At the r2SCAN+rVV10 level, Ba3LuYS6 (space group No. 167) shows a number of electrons in occupied 3p states per S atom of 5.1 and a barycentre of the filled part of the S 3p band referenced to the valence band edge Ev of -1.45 eV. According to DFT (r2SCAN), Dy3Zn11 (space group No. 71) has a number of electrons in occupied 5d states per Dy atom of 3.0, a centre of gravity of the occupied Dy 5d states with respect to the Fermi energy of -2.18 eV, a number of electrons in occupied 3d states per Zn atom of 10 and a centre of gravity of the occupied Zn 3d states with respect to the Fermi energy of -7.51 eV.